| Crystal | System | Theory | Remark | Isotropic hyperfine parameter a(⁶⁹Ga) [MHz] | Axial hyperfine coupling constant b of ⁶⁹Ga (with A∥ = a + 2b) [MHz] |
|---|---|---|---|---|---|
| GaAs | C at an interstitial site (C_i), charge 0, spin 1, about Cs symmetry, nucleus: Ga with 4 As at 2.41 to 2.44 Å, 3.52 Å from the atom with the most spin, mean of 2 alike | r2SCAN on HSE06 geometries | the isotropic part lacks core polarization; in a test radical the isotropic part was over 25% off the all-electron value | 70.8 | 5.91 |